Calculated properties

At the DFT (PBEsol) level, a Sb_Sn center in In7Sn2 in P-31m (1 out of 6) shows an average DOS within approximately ±0.4 eV of the Fermi level of 0.482 states/eV per atom.